DFT results

trigonal C3HfNb2 (10-10) in No. 164, 5.5 Å thick / DFT (PBEsol) / density of states within about 0.2 eV of the Fermi level: 0.636 states/eV per atom
tetragonal Cu2ErSi2 (100) in No. 139, 7.8 Å thick / DFT (PBEsol) (remark: doubtful) / density of states within about 0.2 eV of the Fermi level: 1.715 states/eV per atom
tetragonal Cu4P2Y (001) in No. 136, 5.6 Å thick / HISS / density of states within about 0.2 eV of the Fermi level: 0.249 states/eV per atom
orthorhombic GePt2Y (001) in No. 62, 8.3 Å thick / BLYP (remark: doubtful) / density of states within about 0.2 eV of the Fermi level: 0.411 states/eV per atom
tetragonal AsSU in No. 139 / DFT (PBEsol) / density of states within about 0.2 eV of the Fermi level: 1.644 states/eV per atom / spin polarisation near the Fermi level: 74.92 % / largest spin moment on one atom: 1.791 μB [observed: AsSU (ZrSiS type, P4/nmm): ordered moment 1.2 μB (for U)]
rhombohedral AuBa2Mg (11-20) in No. 160, 14.2 Å thick / HISS / density of states within about 0.2 eV of the Fermi level: 0.750 states/eV per atom
NbCrS5 in P21/m, sheet, 1 layer / rVV10 / density of states within about 0.2 eV of the Fermi level: 0.344 states/eV per atom / spin polarisation near the Fermi level: 69.10 % / largest spin moment on one atom: 2.396 μB
orthorhombic AgIn5La6 (100) in No. 65, 8.2 Å thick / DFT (PBEsol) / density of states within about 0.2 eV of the Fermi level: 1.285 states/eV per atom
A15 Mo / DFT (LDA) / density of states within about 0.2 eV of the Fermi level: 0.586 states/eV per atom
monoclinic BiTe2Y3 in No. 12 / MS-B86bl / density of states within about 0.2 eV of the Fermi level: 0.488 states/eV per atom
hexagonal AuPd2Zn6 (10-10) in No. 189, 6.4 Å thick / DFT (PBEsol) / density of states within about 0.2 eV of the Fermi level: 0.404 states/eV per atom
monoclinic AuIrTi (100) in No. 12, 4.4 Å thick / DFT (r2SCAN) (remark: doubtful) / density of states within about 0.2 eV of the Fermi level: 0.551 states/eV per atom
cubic InPdRhY (110) in No. 216, 4.7 Å thick / hybrid DFT (HSE06) / density of states within about 0.2 eV of the Fermi level: 0.408 states/eV per atom
tetragonal BFeSr (100) in No. 129, 3.7 Å thick / DFT (PBEsol) / density of states within about 0.2 eV of the Fermi level: 0.775 states/eV per atom / spin polarisation near the Fermi level: 0.56 %
tetragonal AlCa2Sr (110) in No. 123, 5.3 Å thick / hybrid DFT (HSE06) / density of states within about 0.2 eV of the Fermi level: 0.653 states/eV per atom
hexagonal O3Re in No. 191 / OFR2 / density of states within about 0.2 eV of the Fermi level: 0.199 states/eV per atom / mean Fermi velocity: 7.348 10⁵ m/s
orthorhombic BaGeNi (001) in No. 64, 7.7 Å thick / DFT (r2SCAN) / density of states within about 0.2 eV of the Fermi level: 0.729 states/eV per atom
cubic MnTiW2 (110) in No. 216, 8.6 Å thick / optB86b-vdW / density of states within about 0.2 eV of the Fermi level: 0.950 states/eV per atom / spin polarisation near the Fermi level: -10.75 % / largest spin moment on one atom: 1.910 μB
orthorhombic MoS2Se2Ta in No. 26, 2D form, 2L / optB88-vdW / density of states within about 0.2 eV of the Fermi level: 0.522 states/eV per atom
cubic PuRu (110) in No. 221, 7.0 Å thick / PBEsol+SOC (remark: doubtful) / density of states within about 0.2 eV of the Fermi level: 2.782 states/eV per atom / largest spin moment on one atom: 4.684 μB / largest orbital moment on one atom, in size: 2.342 μB
orthorhombic Ge3HfPd3Sc2 (110) in No. 38, 7.3 Å thick / optPBE-vdW / density of states within about 0.2 eV of the Fermi level: 0.638 states/eV per atom
tetragonal CoGaRuV (110) in No. 99, 6.3 Å thick / rev-vdW-DF2 / density of states within about 0.2 eV of the Fermi level: 0.740 states/eV per atom / largest spin moment on one atom: 0.000 μB
L12 Pd3Y (111) in No. 221, 11.7 Å thick / sX-LDA / density of states within about 0.2 eV of the Fermi level: 0.283 states/eV per atom
rhombohedral In2Ti3 (10-11) in No. 166, 3.9 Å thick / hybrid DFT (HSE06) / density of states within about 0.2 eV of the Fermi level: 0.488 states/eV per atom / spin polarisation near the Fermi level: -24.68 % / largest spin moment on one atom: 1.236 μB